First-principles data

Compound	Space group	System	Functional	Remark	Result	measured
IrSbTe	#198	-	HSEsol	-	computed bandgap 1.2 eV	-
Co5Sn7	#107	-	r2SCAN+rVV10	-	electronic density of states near the Fermi level (within about 0.4 eV) 0.555 states/eV per atom	-
Cr2MoN2Nb	#99	neutral Nb antisite on the Cr site (Nb_{Cr}) (site 2 of 2), 24-site supercell	WC	-	electronic density of states near the Fermi level (within about 0.4 eV) 0.466 states/eV per atom	-
HfS3Se3Zr2	-	As-on-S substitution (As_{S}) in a sheet, 1/12 substitution	PBEsol	-	computed widest DOS gap near the Fermi level EF 0.434 eV; computed gap between the highest occupied and lowest unoccupied levels 0.000 eV	-
CuLa2Pd2	#12	Mn-on-Cu substitution (Mn_{Cu}), 1/6 substitution	r2SCAN	-	electronic density of states near the Fermi level (within about 0.4 eV) 0.729 states/eV per atom; spin polarization around the Fermi energy -1.66 %; total spin moment per cell 4.009 μ_B; maximum site-projected spin moment 4.246 μ_B	-
ordered InP0.75As0.25	#156	Si-on-As substitution (Si_{As}) (site 1 of 2), 1/6 substitution	r2SCAN+D4	-	ΔE_sub 1.8 eV	-
As2Mg2Pd3	#12	neutral As antisite on the Mg site (As_{Mg}), 28-atom supercell, referenced to the pure elements	HSE06	doubtful: it includes the strain energy of another functional's geometry	formation energy 1.5 eV	-
MnZn5Zr6	#71	-	optPBE-vdW	-	electronic density of states near the Fermi level (within about 0.4 eV) 0.586 states/eV per atom	-
Mo5V4	#139	-	optB86b-vdW	doubtful: it includes the strain energy of another functional's geometry	E_form -0.1 eV atom⁻¹	-
Sb4SeTe2	#12	neutral missing Sb atom (V_{Sb}) (site 4 of 4), 42-site supercell	r2SCAN+D4	-	computed gap between the highest occupied and lowest unoccupied levels 0.000 eV	-
AsCu3S4	#215	Si-on-S substitution (Si_{S}), 1/16 substitution	HSEsol	doubtful: the average over energy may be far from the value at the Fermi level itself, and can even change the other way	electronic density of states near the Fermi level (within about 0.4 eV) 0.190 states/eV per atom	-
PoSe3	#229	-	PBEsol+SOC	doubtful: it includes the strain energy of another functional's geometry	ΔE_mix vs. Pm-3m Po and Pm-3m Se -2.986 meV/atom	-
scheelite-type CaMoO4	I41/a	(001) surface, 11.3 Å film	PET-MAD-S 1.6 (machine-learned potential)	-	surface energy 0.5 J/m²	-
Hg2InSe (110) surface	#12	3.9 Å thick film	PBEsol	-	electron affinity 3.9 eV	-
HfMgPtZn (110) surface	#216	6.8 Å thick film	HSE06	-	workfunction 4.1 eV	-
Ta4W5 (10-10) surface	#164	15.7 Å thick film	r2SCAN	-	workfunction 4.1 eV	-
FeNa2Se2	#72	Al-on-Fe substitution (Al_{Fe}), 1/6 substitution	r2SCAN+rVV10	not the ground state	total spin moment per cell 19 μ_B; maximum site-projected spin moment 3.369 μ_B	-
Ag8Al	#139	-	optB88-vdW	-	computed bandgap 0.0 eV	-
As4Cd2Ge	#62	Mn-on-Cd substitution (Mn_{Cd}), 1/8 substitution	HSE06	-	computed widest DOS gap near the Fermi level EF 0.626 eV; computed gap between the highest occupied and lowest unoccupied levels 0.626 eV; total spin moment per cell 5 μ_B; maximum site-projected spin moment 4.438 μ_B	-
Be3Se4Zn	#215	Bi-on-Se substitution (Bi_{Se}), 1/32 substitution	MACE-MPA-0 (machine-learned potential)	-	ΔE_sub 3.4 eV	-
ZrNbSb	I4/mmm	-	PBEsol	-	E_form -0.6 eV atom⁻¹	-
Cd4S3Te3Zn2	#1	neutral missing S atom (V_{S}) (next to 3 Cd and 1 Zn), 24-atom supercell, referenced to the pure elements	r2SCAN+rVV10	-	formation energy 3.4 eV	-
LaNiSiSn (001) surface	#63	8.6 Å thick film	r2SCAN	-	surface energy 1.0 J/m²	-
Ag2CO3	P21/m	Au substituting for Ag, 1 in 12	DD-r2SCANH	-	computed widest DOS gap near the Fermi level EF 2.728 eV; computed gap between the highest occupied and lowest unoccupied levels 2.728 eV	undoped Ag2CO3 (monoclinic, P21/m): band gap = 2.5 eV